* Sr5PbTe6 (P-31m): N12 volume 36.7 Å³ per atom